Calculated properties

Task: estimate the vdW-DF result for TiPt3S6Se2 (space group P3m1, no. 156) (+2.4% isotropic strain within the (0001) plane) (remark: doubtful).
Answer: density of states within about 0.4 eV of the Fermi energy 0.234 states/eV per atom

Task: estimate the DFT (PBE) result for Ta4Ti2C3N3 (space group P-62m, no. 189).
Answer: density of states within about 0.4 eV of the Fermi energy 0.687 states/eV per atom

Task: estimate the DFT (PBEsol) result for Ti2NbVO8 (space group Pmmm, no. 47).
Answer: density of states within about 0.4 eV of the Fermi energy 0.417 states/eV per atom, spin polarization around the Fermi energy 60.72 % and largest single-site spin moment (m_max) 1.012 μB

Q: What does DFT (PBE) give for Ta3Nb2VN6 (space group Pm, no. 6) (-3% biaxial strain in (100), no Poisson relaxation)?
A: The density of states within about 0.4 eV of the Fermi energy is 0.116 states/eV per atom, the E(ε) − E(0) is 51.79 meV atom⁻¹ and the mean in-plane normal stress in the tension-positive convention is -27.73 GPa.

Task: estimate the DFT (PBE) result for Ti3Rh5 (space group Pbam, no. 55) ([100], [001] shear strain component = +1.12%).
Answer: density of states within about 0.4 eV of the Fermi energy 0.541 states/eV per atom, E(ε) − E(0) 0.561 meV atom⁻¹ and shear stress 1.091 GPa

Task: estimate the DFT-LDA result for Mo3SnSe8 (space group P-6m2, no. 187) (in the Mo3SnS8 lattice).
Answer: density of states within about 0.4 eV of the Fermi energy 0.205 states/eV per atom

Q: What does DFT-LDA give for TlCd (space group P4/mmm, no. 123)?
A: The density of states within about 0.4 eV of the Fermi energy is 0.393 states/eV per atom, the ħω_p (directional average) is 9.771 eV, the ω_p (basal plane) is 9.777 eV, the unscreened plasma frequency along c is 9.760 eV, the product of resistivity and electron mean free path, averaged over directions is 7.482 10⁻¹⁶ Ω m² and the ρ_0λ within the basal plane is 7.473 10⁻¹⁶ Ω m².

Q: What does DFT (PBE) give for V2Al (space group P42/mnm, no. 136) (-1.2% isotropic strain within the (001) plane)?
A: The density of states within about 0.4 eV of the Fermi energy is 0.986 states/eV per atom, the E(ε) − E(0) is 3.916 meV atom⁻¹ and the mean in-plane normal stress in the tension-positive convention is -3.687 GPa.

Task: estimate the DFT (PBE) result for LiSr3IrO6 (space group R-3c, no. 167) (-0.5% isotropic strain within the (0001) plane).
Answer: density of states within about 0.4 eV of the Fermi energy 0.368 states/eV per atom, spin polarization around the Fermi energy -58.12 % and largest single-site spin moment (m_max) 1.086 μB

Task: estimate the DFT (PBEsol) result for MgCd2CoO4 (space group Cm, no. 8) ([001] axis strained uniaxially by -1.5%).
Answer: density of states within about 0.4 eV of the Fermi energy 0.327 states/eV per atom, largest single-site spin moment (m_max) 2.217 μB, E(ε) − E(0) 0.814 meV atom⁻¹ and uniaxial stress σ (positive in tension) -1.229 GPa

Q: What does DFT-LDA give for Co9S8 (space group Fm-3m) (-1.5% biaxial strain in the (110) plane)?
A: The density of states within about 0.4 eV of the Fermi energy is 0.397 states/eV per atom.

Task: estimate the DFT (PBEsol) result for Ba10InAl10Sb (space group Pmm2).
Answer: density of states within about 0.4 eV of the Fermi energy 0.533 states/eV per atom

Task: estimate the DFT (PBEsol) result for ordered TiMoGe1.5Si2.5 (space group Amm2, no. 38).
Answer: density of states within about 0.4 eV of the Fermi energy 0.451 states/eV per atom

Task: estimate the DFT (PBEsol) result for ordered Hf0.25Ti0.25Zr0.5Se2 (space group C222, no. 21).
Answer: density of states within about 0.4 eV of the Fermi energy 0.246 states/eV per atom

Task: estimate the GFN1-xTB (tight binding) result for SnZr2WSe8 (space group P3m1, no. 156) (remark: doubtful: it relaxed to a cell whose proportions differ from the given one's by over 8%).
Answer: density of states within about 0.4 eV of the Fermi energy 0.476 states/eV per atom

Task: estimate the DFT (PBE) result for TiNbN2 (space group C2/m, no. 12).
Answer: density of states within about 0.4 eV of the Fermi energy 0.430 states/eV per atom

Task: estimate the r2SCAN meta-GGA result for TiV3O8 (space group P2/m) (-0.5% biaxial strain in the (001) plane).
Answer: density of states within about 0.4 eV of the Fermi energy 0.390 states/eV per atom, spin polarization around the Fermi energy 99.56 %, largest single-site spin moment (m_max) 1.307 μB, E(ε) − E(0) 0.509 meV atom⁻¹ and mean in-plane normal stress in the tension-positive convention -1.616 GPa

Q: What does DFT (PBEsol) give for Au3Cu3Sn5Bi (space group P3m1, no. 156) (+1.6% isotropic strain within the (0001) plane)?
A: The density of states within about 0.4 eV of the Fermi energy is 0.369 states/eV per atom, the E(ε) − E(0) is 4.905 meV atom⁻¹ and the mean in-plane normal stress in the tension-positive convention is 2.449 GPa.

Q: What does PBE+D3(BJ) give for Re2WTiTe8 (space group Pm, no. 6)?
A: The density of states within about 0.4 eV of the Fermi energy is 0.451 states/eV per atom.

Task: estimate the DFT (PBE) result for ordered Hf0.5Zr0.5Mo2N3 (space group P312, no. 149) (+1% biaxial strain in (0001), no Poisson relaxation).
Answer: density of states within about 0.4 eV of the Fermi energy 0.330 states/eV per atom

Task: estimate the revPBE result for Zr2Al3C4 (space group P63/mmc, no. 194).
Answer: density of states within about 0.4 eV of the Fermi energy 0.112 states/eV per atom

Task: estimate the PBE+D3(BJ) result for AlB2As3 (space group P-6m2) (at 4 GPa).
Answer: density of states within about 0.4 eV of the Fermi energy 0.261 states/eV per atom

Task: estimate the SCAN result for tetragonal Nb5Ge3.
Answer: density of states within about 0.4 eV of the Fermi energy 0.400 states/eV per atom

Task: estimate the r2SCAN meta-GGA result for GaInNSb (space group P3m1, no. 156) (at a pressure of 1.5 GPa).
Answer: density of states within about 0.4 eV of the Fermi energy 0.250 states/eV per atom